Computed values

| compound | symmetry | case | method | remark | surface energy [J/m2] |
|---|---|---|---|---|---|
| Ag13Ta12N11 | P-3m1 | (0001) surface | r²SCAN | - | 0.9 |
| 4H-ZnS | P63mc | (11-20) surface | r²SCAN | - | 0.5 |
| Li<sub>2</sub>TlMgSbSe<sub>4</sub> | P6<sub>3</sub>mc, No. 186 | (0001) surface plane | r²SCAN+rVV10 | may be polar | 0.4 |
| NbO (niobium monoxide) | Pm-3m, No. 221 | (310) surface plane | r²SCAN | - | 2.0 |
| HfHg<sub>2</sub>B | P-3m1, No. 164 | (0001) surface plane | r²SCAN | - | 0.5 |
| Na<sub>6</sub>LiAl<sub>3</sub>Ge<sub>2</sub>O<sub>12</sub> | Pc, No. 7 | (010) surface plane | r²SCAN | - | 1.1 |
| Pd<sub>2</sub>Se | Pnma, No. 62 | (100) surface plane | r²SCAN | - | 0.6 |
| gamma-CuI | F-43m | (100) surface, another cut | r²SCAN+rVV10 | may be polar | 1.1 |